| crystal | space group | functional | optical dielectric constant (real part, 633 nm) | Im(ε) at 633 nm |
|---|---|---|---|---|
| Ca3Ag3Ga8 | Immm, no. 71 | r2SCAN | -3.1 | 31 |
| Lu2Ru3Si5 | P4/mnc, no. 128 | r2SCAN | 14 | 18 |
| Ca2Ag3Zn4In | P-4m2, no. 115 | r2SCAN | -19 | 8.3 |
| NiAgBi2 | P-3m1, no. 164 | r2SCAN | -8.6 | 24 |